First-principles data

lone Bi adatom on stepped Ir(111) at the B step (triangular microfacet)
functional: transition-state theory on r2SCAN+rVV10
remark: this method missed its lab check on barriers; the program warned about an electronic state
rate constant k(25 °C) per path for descent of the step by hopping: 87 s⁻¹
rate constant k(100 °C) per path for descent of the step by hopping: 10000 s⁻¹
rate constant k(250 °C) per path for descent of the step by hopping: 2.2e+06 s⁻¹
rate constant k(400 °C) per path for descent of the step by hopping: 4.4e+07 s⁻¹

a single Ir adatom at an A step (with a square microfacet) of Pt(111)
functional: transition-state theory on r2SCAN+rVV10 with PBEsol's prefactor
remark: this method missed its lab check on barriers; functionals disagree on its spin; the slab's magnetism may be an artefact
rate constant k(25 °C) per path for descent of the step by hopping: 5300 s⁻¹
rate constant k(100 °C) per path for descent of the step by hopping: 290000 s⁻¹
rate constant k(250 °C) per path for descent of the step by hopping: 2.8e+07 s⁻¹
rate constant k(400 °C) per path for descent of the step by hopping: 3.5e+08 s⁻¹

lone Al adatom on stepped Os(0001) at the B step (triangular microfacet)
functional: transition-state theory on RPBE with r2SCAN+rVV10's prefactor
remark: the same calculation in r2SCAN+rVV10 missed its lab check on barriers
rate constant k(25 °C) per path for descent of the step by hopping: 1.9e+07 s⁻¹
rate constant k(100 °C) per path for descent of the step by hopping: 2.2e+08 s⁻¹
rate constant k(250 °C) per path for descent of the step by hopping: 3.8e+09 s⁻¹
rate constant k(400 °C) per path for descent of the step by hopping: 1.8e+10 s⁻¹